Relaxed structures from a DFT study of one F atom on free-standing monolayer 1H-WSe2 with one Se vacancy in the upper face

They can include metastable forms, forms that only their symmetry keeps from distorting, and reference structures, such as a clean host or a free molecule. Many lattices were held, and may come from another functional. Learned potentials proposed many of the starting structures, and made any amorphous part.

A sheet (1 F, 53 Se and 27 W atoms, net moment 1 μB), relaxed in r2SCAN+rVV10:
81
Lattice="14.869 8.5846 0 -14.869 8.5846 0 0 0 17" pbc="T T F"
Se -1.675 2.912 6.776
Se 11.495 8.552 6.775
Se 14.844 8.581 6.834
Se 1.664 2.809 6.874
Se -6.616 5.72 6.878
Se -3.318 5.735 6.867
Se 0.001 5.708 6.883
Se 3.296 5.69 6.901
Se 6.597 5.702 6.895
Se -11.568 8.584 6.866
Se -8.262 8.578 6.89
Se -4.958 8.586 6.898
Se -1.655 8.579 6.895
Se 1.644 8.565 6.899
Se 4.939 8.558 6.897
Se 8.228 8.563 6.867
Se -9.917 11.431 6.901
Se -6.611 11.436 6.899
Se -3.296 11.444 6.902
Se -0.005 11.431 6.901
Se 3.293 11.424 6.89
Se 6.592 11.428 6.878
Se 9.892 11.44 6.857
Se -4.958 14.287 6.883
Se -1.616 14.297 6.874
Se 1.635 14.284 6.865
Se 4.951 14.293 6.878
W 13.127 9.573 8.361
W -3.303 3.809 8.503
W -0.012 3.764 8.511
W -8.268 6.666 8.545
W -4.962 6.666 8.546
W -1.662 6.659 8.543
W 8.256 6.668 8.542
W -13.237 9.475 8.514
W 6.599 9.522 8.546
W 9.903 9.513 8.503
W 4.946 12.384 8.545
W 8.248 12.389 8.531
W -3.281 15.271 8.51
W 0.029 15.284 8.514
W 3.285 15.254 8.526
W 3.284 3.776 8.562
W 4.946 6.65 8.562
W 1.646 6.652 8.557
W -9.921 9.517 8.554
W -6.614 9.53 8.561
W -3.302 9.534 8.562
W -0.004 9.523 8.563
W 3.293 9.521 8.56
W -8.265 12.385 8.563
W -4.954 12.391 8.558
W -1.643 12.411 8.562
W 1.651 12.391 8.553
F 0.303 16.974 9.811
Se -1.649 2.775 10.141
Se 11.627 8.599 10.14
Se 1.6 2.778 10.192
Se -6.615 5.704 10.204
Se -3.308 5.689 10.198
Se -0.015 5.668 10.191
Se 3.289 5.688 10.222
Se 6.613 5.712 10.219
Se 9.938 5.737 10.192
Se -11.595 8.562 10.198
Se -8.268 8.566 10.217
Se -4.958 8.57 10.218
Se -1.656 8.56 10.219
Se 1.644 8.56 10.224
Se 4.953 8.566 10.217
Se 8.273 8.578 10.198
Se -9.924 11.422 10.221
Se -6.607 11.439 10.225
Se 0 11.441 10.222
Se 3.301 11.435 10.216
Se 6.606 11.435 10.204
Se 9.918 11.425 10.167
Se -3.297 11.451 10.223
Se 1.641 14.318 10.198
Se 4.938 14.3 10.198
Se -1.621 14.368 10.192

A sheet (1 F, 53 Se and 27 W atoms, net moment 1 μB), relaxed in r2SCAN+rVV10:
81
Lattice="14.869 8.5846 0 -14.869 8.5846 0 0 0 17" pbc="T T F"
Se 14.858 8.582 5.899
Se -1.669 2.834 6.079
Se 1.654 2.832 6.086
Se 4.952 2.863 6.122
Se -6.618 5.725 6.138
Se -3.31 5.718 6.136
Se -0.007 5.714 6.13
Se 3.3 5.724 6.125
Se 6.599 5.723 6.136
Se 9.903 5.718 6.111
Se -11.59 8.603 6.079
Se -8.278 8.589 6.135
Se -4.965 8.583 6.147
Se -1.66 8.578 6.144
Se 1.643 8.577 6.147
Se 4.947 8.586 6.145
Se 8.255 8.586 6.129
Se 11.572 8.605 6.072
Se -6.614 11.442 6.136
Se -3.306 11.442 6.132
Se -0.008 11.436 6.126
Se 3.288 11.444 6.132
Se 6.596 11.445 6.137
Se 9.896 11.445 6.12
Se -1.634 14.305 6.072
Se 1.616 14.306 6.074
Se 4.946 14.305 6.116
W 11.591 6.694 7.732
W -13.352 9.458 7.676
W 13.322 9.466 7.67
W 3.258 15.28 7.738
W -0.008 15.39 7.668
W -3.309 3.786 7.775
W -0.008 3.759 7.759
W 3.296 3.809 7.769
W 6.601 3.811 7.795
W -8.283 6.679 7.79
W -4.962 6.67 7.803
W -1.654 6.662 7.801
W 1.643 6.655 7.8
W 4.947 6.672 7.802
W 8.265 6.678 7.787
W -9.955 9.537 7.783
W -6.625 9.538 7.802
W -3.309 9.541 7.804
W -0.01 9.539 7.801
W 3.293 9.543 7.805
W 6.607 9.538 7.801
W 9.93 9.538 7.774
W -4.955 12.405 7.788
W -1.645 12.418 7.776
W 1.628 12.42 7.778
W 4.936 12.406 7.79
W 8.252 12.397 7.794
Se -1.627 2.746 9.391
Se 1.556 2.699 9.39
Se 4.932 2.852 9.445
Se -0.005 5.668 9.447
Se 9.95 5.746 9.427
Se -11.691 8.582 9.397
Se 8.285 8.584 9.45
Se 11.677 8.584 9.387
Se 9.917 11.431 9.449
Se 4.902 14.33 9.431
Se -1.597 14.409 9.384
Se 1.576 14.41 9.389
Se -6.628 5.723 9.457
Se -3.302 5.688 9.455
Se 3.289 5.697 9.457
Se 6.612 5.722 9.455
Se -8.302 8.585 9.452
Se -4.967 8.583 9.464
Se -1.658 8.576 9.464
Se 1.641 8.574 9.461
Se 4.951 8.586 9.463
Se -6.609 11.452 9.457
Se -3.295 11.471 9.451
Se -0.009 11.467 9.452
Se 3.277 11.472 9.454
Se 6.593 11.453 9.456
F 0.67 2.126 11.101

A sheet (1 F, 53 Se and 27 W atoms, net moment 1 μB), relaxed in r2SCAN+rVV10:
81
Lattice="14.869 8.5846 0 -14.869 8.5846 0 0 0 17" pbc="T T F"
F 13.934 8.052 5.876
Se 14.842 8.571 7.602
Se -1.659 2.849 7.721
Se 1.683 2.847 7.742
Se -11.563 8.621 7.741
Se 11.562 8.612 7.72
Se -1.631 14.295 7.72
Se 1.636 14.311 7.722
Se -4.955 2.869 7.784
Se 4.972 2.873 7.793
Se -9.905 5.733 7.775
Se -6.602 5.732 7.797
Se -3.299 5.726 7.789
Se 0.01 5.728 7.776
Se 3.317 5.726 7.794
Se 6.617 5.731 7.8
Se 9.917 5.728 7.772
Se -8.253 8.598 7.794
Se -4.948 8.591 7.807
Se -1.646 8.589 7.797
Se 1.661 8.589 7.798
Se 4.964 8.591 7.807
Se 8.267 8.595 7.79
Se -3.294 11.45 7.79
Se 0.005 11.446 7.784
Se -6.599 11.452 7.799
Se 3.307 11.452 7.789
Se 6.614 11.452 7.797
W 13.307 9.477 9.309
W -0.01 15.374 9.31
W 1.584 0.916 9.354
W -3.284 3.798 9.432
W 0.009 3.773 9.393
W 3.305 3.805 9.446
W -11.598 6.709 9.393
W -1.643 6.67 9.449
W 11.608 6.704 9.389
W -9.922 9.547 9.445
W 9.941 9.544 9.437
W -1.635 12.425 9.437
W 1.646 12.43 9.432
W 4.953 12.414 9.449
W -6.6 3.822 9.456
W 6.619 3.823 9.461
W -8.264 6.69 9.451
W -4.945 6.675 9.462
W 1.66 6.671 9.452
W 4.963 6.679 9.465
W 8.279 6.689 9.45
W -6.605 9.546 9.465
W -3.292 9.549 9.463
W 0.008 9.545 9.456
W 6.622 9.547 9.463
W 3.307 9.551 9.462
W -4.938 12.413 9.45
Se -1.591 2.755 11.039
Se 11.688 8.592 11.044
Se -1.586 14.414 11.044
Se 1.59 14.417 11.04
Se 1.611 2.775 11.06
Se -4.93 2.858 11.106
Se 4.953 2.861 11.116
Se -6.61 5.73 11.118
Se -3.282 5.698 11.11
Se 0.006 5.674 11.087
Se 3.301 5.708 11.118
Se 6.629 5.734 11.121
Se -9.954 5.756 11.087
Se 9.968 5.757 11.087
Se -11.661 8.594 11.061
Se -8.276 8.592 11.118
Se -4.946 8.589 11.124
Se -1.639 8.58 11.118
Se 1.655 8.582 11.118
Se 4.963 8.595 11.124
Se 8.297 8.593 11.114
Se -6.591 11.461 11.121
Se -3.28 11.476 11.114
Se 0.009 11.474 11.106
Se 3.292 11.48 11.11
Se 6.609 11.463 11.117

A sheet (1 F, 53 Se and 27 W atoms, net moment 1 μB), relaxed in r2SCAN+rVV10:
81
Lattice="14.869 8.5846 0 -14.869 8.5846 0 0 0 17" pbc="T T F"
F 0.001 1.157 5.887
Se -0.002 0.057 7.58
Se -1.678 2.871 7.706
Se 1.675 2.871 7.705
Se -11.572 8.615 7.706
Se 11.569 8.615 7.707
Se -1.623 14.305 7.728
Se 1.621 14.304 7.729
Se -4.963 2.875 7.77
Se 4.961 2.876 7.769
Se -9.916 5.729 7.762
Se -6.61 5.733 7.784
Se -3.31 5.732 7.777
Se -0.001 5.738 7.759
Se 3.308 5.732 7.777
Se 6.608 5.734 7.784
Se 9.914 5.73 7.762
Se -8.261 8.597 7.775
Se -4.958 8.592 7.794
Se -1.655 8.591 7.788
Se 1.653 8.591 7.789
Se 4.955 8.592 7.795
Se 8.26 8.598 7.776
Se -3.299 11.45 7.781
Se -0.001 11.443 7.78
Se 3.298 11.449 7.782
Se -6.606 11.454 7.785
Se 6.604 11.453 7.785
W -1.551 0.925 9.291
W 1.549 0.926 9.291
W -0.001 15.361 9.341
W -6.609 3.823 9.443
W -3.295 3.807 9.423
W 0 3.784 9.375
W 3.294 3.807 9.423
W 6.607 3.823 9.442
W -11.608 6.708 9.378
W -8.274 6.69 9.436
W -1.652 6.673 9.438
W 1.651 6.673 9.438
W 8.272 6.691 9.436
W 11.606 6.708 9.379
W -9.939 9.548 9.418
W -6.617 9.547 9.449
W -0.001 9.543 9.45
W 9.937 9.548 9.419
W -4.946 12.414 9.438
W -1.642 12.42 9.432
W 1.64 12.421 9.433
W 4.944 12.414 9.439
W -4.956 6.679 9.45
W 4.954 6.679 9.451
W -3.303 9.549 9.453
W 3.301 9.549 9.454
W 6.615 9.547 9.45
Se -1.596 2.769 11.028
Se 1.594 2.77 11.028
Se -11.69 8.604 11.023
Se 11.688 8.603 11.024
Se -1.599 14.405 11.046
Se 1.596 14.405 11.046
Se -4.939 2.858 11.093
Se 4.938 2.858 11.092
Se -6.622 5.732 11.104
Se -3.293 5.704 11.101
Se -0.002 5.676 11.075
Se 3.291 5.704 11.102
Se 6.62 5.732 11.104
Se -9.962 5.761 11.073
Se 9.96 5.761 11.073
Se -8.296 8.596 11.097
Se -4.961 8.59 11.112
Se -1.652 8.579 11.109
Se 1.649 8.579 11.109
Se 4.959 8.59 11.113
Se 8.294 8.596 11.098
Se -6.605 11.462 11.104
Se -3.293 11.473 11.105
Se -0.001 11.466 11.104
Se 3.29 11.473 11.105
Se 6.603 11.463 11.105

A sheet (1 F, 53 Se and 27 W atoms, net moment 1 μB), relaxed in r2SCAN+rVV10:
81
Lattice="14.869 8.5846 0 -14.869 8.5846 0 0 0 17" pbc="T T F"
F -1.962 1.136 6.196
Se 0.154 17.077 7.094
Se -1.558 3.237 7.25
Se 11.29 8.315 7.248
Se -4.971 2.87 7.323
Se 1.71 2.871 7.343
Se -1.632 14.25 7.342
Se -9.892 5.711 7.403
Se -6.606 5.741 7.42
Se -3.312 5.836 7.379
Se 0.051 5.854 7.4
Se 8.16 8.534 7.378
Se -11.522 8.598 7.351
Se -8.255 8.588 7.446
Se -9.9 11.448 7.445
Se 0.004 11.432 7.445
Se 3.304 11.438 7.445
Se 6.593 11.434 7.419
Se -5.044 14.197 7.4
Se 1.663 14.261 7.351
Se 3.309 5.731 7.463
Se 6.572 5.696 7.463
Se -4.962 8.612 7.466
Se -1.648 8.628 7.464
Se 1.665 8.614 7.472
Se 4.929 8.574 7.465
Se -6.629 11.419 7.472
Se -3.309 11.435 7.463
W -1.684 0.975 8.35
W -13.297 9.448 8.901
W 0.039 15.37 8.901
W -6.591 3.804 9.044
W -3.295 3.872 8.952
W 0.086 3.893 8.989
W -11.579 6.684 9.018
W 9.87 9.502 8.951
W -3.328 15.148 8.988
W 3.301 3.788 9.09
W -8.267 6.671 9.089
W -4.953 6.687 9.096
W -1.643 6.699 9.091
W 1.665 6.704 9.126
W 4.947 6.669 9.136
W 8.245 6.656 9.09
W -9.931 9.534 9.089
W -6.624 9.526 9.136
W -3.304 9.549 9.136
W 6.601 9.529 9.095
W 0.009 9.556 9.135
W 3.306 9.556 9.136
W -8.273 12.382 9.134
W -4.974 12.373 9.126
W -1.632 12.414 9.091
W 1.646 12.416 9.089
W 4.957 12.407 9.089
Se -1.587 2.66 10.368
Se 11.773 8.629 10.366
Se -4.887 2.82 10.635
Se 1.577 2.725 10.654
Se -9.95 5.744 10.729
Se -6.605 5.693 10.736
Se -3.286 5.673 10.719
Se 0.001 5.698 10.746
Se 9.934 5.734 10.745
Se -11.702 8.579 10.662
Se 8.313 8.593 10.717
Se 6.636 11.456 10.735
Se -1.572 14.439 10.653
Se 1.589 14.426 10.663
Se 3.29 5.686 10.783
Se 6.613 5.719 10.786
Se -8.302 8.562 10.772
Se -4.958 8.569 10.79
Se -1.648 8.581 10.786
Se 1.659 8.601 10.804
Se 4.969 8.592 10.789
Se -9.945 11.42 10.777
Se -6.62 11.431 10.803
Se -3.281 11.475 10.784
Se 0.006 11.485 10.778
Se 3.303 11.492 10.772

A sheet (1 F, 53 Se and 27 W atoms, net moment 1 μB), relaxed in r2SCAN+rVV10:
81
Lattice="14.869 8.5846 0 -14.869 8.5846 0 0 0 17" pbc="T T F"
F 10.84 10.906 5.952
Se -14.86 8.579 7.482
Se -1.637 2.831 7.647
Se 11.599 8.586 7.648
Se -4.92 2.839 7.707
Se 1.673 2.827 7.657
Se -9.907 5.719 7.7
Se -6.609 5.721 7.723
Se -3.301 5.714 7.701
Se 0.009 5.714 7.693
Se 3.312 5.711 7.711
Se 6.614 5.719 7.714
Se -11.575 8.601 7.659
Se -8.262 8.586 7.714
Se -4.952 8.579 7.725
Se -1.646 8.58 7.714
Se 1.661 8.579 7.717
Se 4.963 8.582 7.726
Se 8.269 8.585 7.701
Se -9.903 11.442 7.706
Se -6.6 11.44 7.717
Se -3.291 11.444 7.711
Se 0.008 11.438 7.706
Se 3.302 11.445 7.714
Se 6.609 11.446 7.723
Se -4.945 14.303 7.693
Se -1.612 14.306 7.657
Se 1.632 14.307 7.659
W -1.528 0.882 9.246
W -3.28 3.776 9.341
W 0.014 3.765 9.319
W -11.593 6.692 9.321
W -13.328 9.464 9.254
W 9.958 9.536 9.341
W -3.255 15.274 9.318
W 0.009 15.394 9.254
W -6.618 3.82 9.394
W 3.3 3.785 9.359
W -8.269 6.68 9.376
W -4.946 6.659 9.377
W -1.645 6.658 9.364
W 1.655 6.66 9.37
W 4.96 6.665 9.38
W 8.279 6.679 9.364
W -9.935 9.537 9.36
W -6.611 9.534 9.382
W -3.293 9.54 9.38
W 0.007 9.535 9.376
W 3.306 9.542 9.383
W 6.628 9.538 9.378
W -8.255 12.394 9.376
W -4.94 12.404 9.369
W -1.629 12.417 9.359
W 1.642 12.418 9.361
W 4.949 12.404 9.376
Se -1.587 2.744 10.966
Se 1.603 2.745 10.972
Se -4.928 2.845 11.023
Se -9.952 5.745 11.017
Se -6.613 5.725 11.048
Se -3.282 5.683 11.022
Se 0.004 5.666 11.008
Se 3.297 5.69 11.032
Se 6.627 5.722 11.034
Se -11.682 8.584 10.972
Se -8.287 8.586 11.036
Se -4.948 8.576 11.038
Se -1.643 8.568 11.034
Se 1.655 8.57 11.037
Se 4.967 8.581 11.039
Se 8.305 8.585 11.023
Se 11.698 8.586 10.965
Se -9.922 11.433 11.031
Se -6.595 11.449 11.037
Se 6.603 11.448 11.048
Se -3.28 11.467 11.032
Se 0.005 11.459 11.031
Se 3.289 11.467 11.037
Se -4.905 14.332 11.008
Se -1.577 14.407 10.972
Se 1.594 14.408 10.972
